Simulation summary

We ran harmonic transition-state theory on rev-vdW-DF2 on the reaction CH3C(CH2)C(CH2)(CH3)O* → dmbd* + O* on Ru(10-11) (dmbd: 2,3-dimethylbutadiene) (remark: this method missed its lab check on barriers) and found that its log10 kf(200 °C) in s⁻¹ is 9.3, its log10 kf(300 °C) in s⁻¹ is 10.0, its log10 kf(400 °C) in s⁻¹ is 10.5 and its lg(k_rev/s⁻¹) at 300 °C, site-normalised, unit coverages is -0.8.
When the aqueous half-reaction [WO(OH)3(H2O)2] + H⁺ + e⁻ ⇌ [W(OH)4(H2O)2] is calculated with LC-ωPBE-D3(BJ)/SMD//B3LYP-D4 with no outer waters (remark: the same calculation in ωB97M-V/SMD missed its lab check; the method's mean absolute error on like measurements is 0.44 V), the standard reduction potential vs. SHE is -0.80 V.
We ran ωB97M-V/SMD//B3LYP-D4 with no outer waters on aqueous [Cu(CN)(H2O)4]⁺ (square pyramidal, doublet, ligand bound by 1 C; ligand, in any protonation state: cyanide) and found that its Cu IAO atomic charge is 1.38 e, its IAO charge on the CN ligand is -0.73 e, its IAO charge per coordinated H2O (avg.) is 0.09 e, its IAO partial charge of the most positively charged hydrogen atom is 0.442 e and its integrated spin density on Cu is 0.74.
When Li on Zn's site next to a vacancy of O in InGaZnO4 (P2/m) (with its cations ordered, on the O site with 3 In + 1 Zn neighbours at a mean 2.12 Å, net spin 1 μB at charge 0 and 0 μB at charge -1) is calculated with DD-r2SCAN (remark: one charge is never the lowest (negative U); such values missed their lab check), the vertical photoionization energy for electron emission from charge state -1 is 1.62 eV and the vertical emission energy for radiative hole capture at charge state -1 is 2.46 eV.
We ran r2SCAN+rVV10 on Pbcn-phase HfO₂ with Cd substituting 9.38% of the cations, compensated by O vacancies at 4.69% of O sites (fully relaxed, single Hf₂₉Cd₃O₆₁ SQS) (remark: not checked against measurements) and found that its pseudocubic short-axis length is 4.943 angstrom, its length of the middle pseudocubic axis is 5.230 angstrom and its longest pseudocubic lattice parameter is 5.677 angstrom.
We ran HSE06 ΔSCF on a Si atom (bonded to 1 H at 1.49 Å and 3 C at 1.85 to 1.88 Å; bonded to the added H; 0.9 Å into the 4H-SiC from the interface at the Si face (0001) of 4H-SiC) at interstitial H (charge -1; 0.6 Å into the amorphous SiO2 from the interface at the Si face (0001) of 4H-SiC) in a stack of 4H-SiC slab with SiO₂-covered polar surfaces (remark: atoms' shifts narrowly missed their lab check; one small model of the interface; the frozen core made Si's shifts 12% too large in test molecules) and found that its shift in the silicon 2p core-electron binding energy from its mean inside the pristine 4H-SiC is -0.77 eV.
We ran HSE06 on r2SCAN+rVV10 geometries on the zinc-blende phase of AlN in which calcium substitutes for 8.33% of the cations and oxygen for 8.33% of the anions (fully relaxed, single Al₄₄Ca₄N₄₄O₄ SQS) (remark: not checked against measurements) and found that its valence-band maximum relative to that of the wurtzite phase, aligned at the anions is -0.14 eV and its conduction-band offset relative to the wurtzite phase, aligned at the anions is -0.74 eV.
When GaAs (F-43m) (under a constant hydrostatic pressure of 4 GPa, in shear on (111) along [11-2], other stresses relaxed, stress and strain counted from the hydrostatic state) is calculated with DFT (r2SCAN), the lowest phonon frequency on a small supercell's q-grid at shear strain γ = 24.5% (zone-center acoustic modes omitted, negative for an unstable mode) is 1.83 THz.
We ran DFT (r2SCAN) on a Ge vacancy near the interface of pseudomorphic Si0.75Ge0.25 on Si(001) (3.4 Å into the Si0.75Ge0.25 from interface 1, at a site bonded to 2 Ge + 2 Si) (remark: one site in one model; one charge is only metastable; includes a wider rearrangement of the stack; the same calculation in HSE06 missed its lab check) and found that its Et − Ev (+2/0), Si₀.₇₅Ge₀.₂₅ is -0.30 eV and its Et − Ev (+1/0), Si₀.₇₅Ge₀.₂₅ is -0.35 eV.
We ran DFT-PBEsol on TiO₂ in the rutile structure with Ga on 2 of the Ti sites and 1 O site left vacant in 8 formula units (fully strained (110) epilayer on MoO₂, lowest-energy configuration sampled, SG P1, axes as in ideal rutile, a ≤ b) (remark: not checked against measurements; for one orientation of the dopants) and found that its lattice constant a is 4.770 angstrom, its lattice parameter b is 4.783 angstrom, its unit cell parameter c is 2.774 angstrom, its V/Z is 31.64 Å3 and its maximum deviation of the cell angles from 90° is 0.5 °.
We ran HSE06 ΔSCF on r2SCAN+rVV10 geometries on a surface Hf atom (bonded to 6 O, and to N of the adsorbate; 1.8 Å below the adsorbate-free surface's top heavy atom; one of 2 alike) beside the adsorbed product of the step O-Hf(NMe2)3* + H2O → O-Hf(NMe2)2(OH)* + HNMe2 (earlier: Hf(NMe2)4 binds at O-H and loses NMe2 as HNMe2) on hydroxylated monoclinic HfO₂(1̄11) surface (2.3 terminal OH/nm², 2.3 bridging OH/nm²) (at a coverage of 0.76/nm²) (remark: its lab check passed, but had no case like this; the product may have lower forms; less sure for a transition metal in a compound) and found that its Hf 4f7/2 core-level shift with respect to the substrate line is 0.03 eV.
When thermal Mo ALD on Mo(110) (MoOCl₃/purge/AlH₃(N(CH₃)₃)/purge) (doses: 10 Pa for 2 s then 100 Pa for 10 s, with 5 s purges) is calculated with a mean-field microkinetic model on r2SCAN+rVV10//rev-vdW-DF2 (worse than guessing on published processes) (remark: this model missed its lab check; saturation is unsure, as dense layers rebuild the surface; no growth of Mo, with solid Al2O3 favoured; that may be false, as this functional puts deposition too far uphill; the co-reactant alone keeps depositing its own metal; not yet steady; may be a numerical spike; a gap in growth may be false, as a full layer can jam in the model), the net growth per cycle (GPC) of Mo at 100 °C is 0.00 atoms/nm².
When an isolated Mo adatom on W(110) whose top layer contains Ru at a fraction of 1/4 is calculated with transition-state theory on PBEsol with r2SCAN+rVV10's prefactor (remark: not checked against measurements; the added element's arrangement is assumed), the hop frequency per pathway in the easiest direction at 25 °C is 2.7e-06 s⁻¹, the hop frequency per pathway in the easiest direction at 100 °C is 0.011 s⁻¹, the hop frequency per pathway in the easiest direction at 250 °C is 150 s⁻¹ and the hop frequency per pathway in the easiest direction at 400 °C is 28000 s⁻¹.
When Hf(MeCp)2Me(OMe) adsorbed on amorphous SiO2 with 4.1 Si-CH3 per nm² (coverage 0.69 per nm², intact) is calculated with r2SCAN+rVV10 (remark: not checked against measurements; one small patch, and a learned potential made the glass), the adsorption energy, defined as E(adsorbate/surface) − E(surface) − E(free adsorbate) is -0.73 eV.
We ran DFT (r2SCAN) on polar orthorhombic (Pca21) ZrO2 ((101) film at +3% biaxial strain) (remark: not checked against measurements) and found that its direction-averaged clamped-strain static permittivity is 34.9, its out-of-plane static dielectric constant at fixed strain is 34.5, its average high-frequency dielectric constant ε∞ is 5.01, its static k value along the long a-axis at fixed strain is 21.7, its εb at fixed strain (static) is 36.4 and its clamped static relative permittivity along the polar axis c is 46.4.
When atomic H adsorbed on hydroxylated α-Al2O3(0001), with 5.1 terminal OH and 5.1 bridging OH per nm² (surface coverage 0.73 /nm²) is calculated with r2SCAN+rVV10, the substrate deformation energy E_def,sub is 0.08 eV, the interaction energy of the deformed adsorbate and surface is -0.32 eV, the non-local dispersion part of the adsorption energy is -0.05 eV, the ΔE_ZPE on adsorption is 0.10 eV and the highest harmonic wavenumber of the adsorbate is 744 1/cm.